First-principles data

According to hybrid DFT (HSE06), substitutional nickel on the strontium site (Ni_Sr) in Aurivillius-phase SrBi₂Ta₂O₉ in No. 36 (remark: this charge state isn't settled) has a dNN(Ni–O) at q = +1 of 1.89 Å, a displacement of Ni from the lattice site in charge state +1 of 1.14 Å, a dNN(Ni–O) at q = 0 of 2.00 Å, a displacement of Ni from the lattice site in charge state 0 of 0.85 Å, a dNN(Ni–O) at q = -1 of 1.96 Å and a displacement of Ni from the lattice site in charge state -1 of 1.33 Å.